Simulation summary

We ran HSE12s on the (110) surface of RuCu2Al3 [P4/mmm] (12.8 Å film) (remark: doubtful: it includes the strain energy of another functional's geometry) and found that its surface energy σ is 1.63 J/m^2.

When the (100) facet of V-Pd-Au compound VPd₅Au₂ [I4/mmm] (film thickness 5.9 Å) is calculated with GGA-PBEsol, the surface energy σ is 1.84 J/m^2.

When the (11-20) surface of Ba2AgSi [R3m] (6.8 Å film) is calculated with r²SCAN, the surface energy σ is 0.55 J/m^2.

When the (110) surface of VW2GeSi5 [I4mm] (4.5 Å film) is calculated with rMS-RPBEl (remark: doubtful: it includes the strain energy of another functional's geometry), the surface energy σ is 2.20 J/m^2.

When the (010) surface of ScTi2N3 [Immm] (6.4 Å film) is calculated with LDA (remark: doubtful: it includes the strain energy of another functional's geometry), the surface energy σ is 1.72 J/m^2.

We ran HSE on the (100) facet of strontium palladium silicide (SrPdSi₃) [I4mm] (film thickness 8.5 Å) (remark: doubtful: it includes the strain energy of another functional's geometry) and found that its surface energy σ is 0.87 J/m^2.

We ran PET-OMAD-S (machine-learned potential) on the (11-20) facet of Ba-Cu-Zn compound BaCuZn₂ [R-3m] (film thickness 8.5 Å) and found that its surface energy σ is 0.72 J/m^2.

We ran HSE on the (11-20) facet of strontium aluminum hydride (SrAl₂H₂) [P-3m1] (film thickness 6.8 Å) (remark: doubtful: it includes the strain energy of another functional's geometry) and found that its surface energy σ is 1.15 J/m^2.